Computed values

| formula | space group | system | theory | remark | result |
|---|---|---|---|---|---|
| OH-terminated α-cristobalite SiO2(101) with 4.9 OH nm⁻² as single silanols | - | reaction Ge-O-H* + SiH3(NiPr2) → Ge-O-SiH3* + HNiPr2 (next cycle's ligand exchange; following O-H* + GeCl4 → O-GeCl3* + HCl and then O-GeCl3* + H2O → O-GeCl2(OH)* + HCl and then O-GeCl2(OH)* + H2O → O-GeCl(OH)2* + HCl and then O-GeCl(OH)2* + H2O → O-Ge(OH)3* + HCl; the grafted Ge is bonded to one O of the surface), 1.63 nm² cell | HSE06-D3(BJ)//r²SCAN+rVV10 | the saddle covers only a later part of the step | calculated E_LUMO − E_HOMO of the thin slab in the TS configuration (surface states counted) 6.42 eV |
| overall reaction 5 Ti(C6H6)2(g) + 9 SiH2Cl2(g) → Ti5Si3(s) + 10 C6H6(g) + 6 SiHCl3(g) + 6 H2(g) | - | - | ωB97M(2) with measured sublimation enthalpies and rev-vdW-DF2's formation energy of the solid | the same calculation in ωB97M-V missed its lab check | enthalpy change of the reaction at 298 K -7.11 eV |
| homogeneous gas-phase protolytic reaction between SiCl(CH3)3 and PH3 producing CH3Si(CH3)2PH2 and HCl | - | - | PW6B95-D3(BJ)//ωB97X-D3(BJ) | the same calculation in ωB97M-V missed its lab check on activation energies | enthalpy change at 298 K from the separated reactants to the singlet activated complex of step 2 of 2 148.2 kJ mol⁻¹ |
| CoAl | Pm-3m | in shear on (001) along [100], other stresses relaxed | PBEsol | - | Cauchy shear stress τ under 21% shear deformation 25.7 GPa; Cauchy shear stress τ under 24.5% shear deformation 27.3 GPa; Cauchy shear stress τ under 28% shear deformation 28.0 GPa; Cauchy shear stress τ under 31.5% shear deformation 27.0 GPa |
| vacancy-compensated Al-doped Pca2₁ HfO2, Al on 12.5% of cation sites and vacancies on 3.12% of O sites | - | (001) film at 0% biaxial strain, one quasi-random Hf28Al4O62 cell, lowest unconstrained path found for polarization reversal in 32 formula units | r²SCAN+rVV10 | not checked against measurements; a more distorted form of the stress-free polar phase is lower | barrier height for polarization switching 7.6 meV per formula unit |
| cubic ordered In0.25Al0.75As | P-43m, no. 215 | substitutional chlorine impurity at the arsenic site (Cl_As), an ordered alloy, with the pure elements as reservoirs | rev-vdW-DF2 with HSE06 band edges | not checked against measurements | formation energy for E_F in the middle of the band gap 0.77 eV; defect charge state q (E_F at midgap) 2 e |
| amorphous In-Ga oxide (In:Ga = 1:5) | - | Ga atom (neighbours O at 1.87, 1.91, 1.91 and 1.95 Å; H at 1.74 Å; nearest metal Ga at 2.76 Å; 1.74 Å from the defect) at an O vacancy with two H 4.2 and 7.2 Å away (charge +2; as one H on metal and a hydroxyl; the missing O was bonded to 3 Ga; the metals nearest to the vacant site are Ga at 1.9 Å, Ga at 2.2 Å, Ga at 2.3 Å, Ga at 3.0 Å and Ga at 3.0 Å) | LAK on r²SCAN geometries | such values missed their lab check; a learned potential made the glass | C_Q(⁷¹Ga) 18.4 MHz; EFG asymmetry parameter η 0.34 |
| pristine Rh(111) | - | C atom (in C3NiO3; bonded to O and Ni, and to Rh of the surface; one of 2 alike) of the adsorbed product of the step Ni(CO)4 → Ni(CO)3* + CO*, coverage 1.01 per nm² | PBEsol ΔSCF on r²SCAN+rVV10 geometries | its lab check passed, but had no case like this; the product may have lower forms | C 1s binding energy (referenced to the Fermi level, calibrated to one measured line) 285.80 eV |